hybrid DFT (HSE06) run on half-Heusler RhTiSb, (110) face, 4.3 Å film finished: computed band gap = 0.88 eV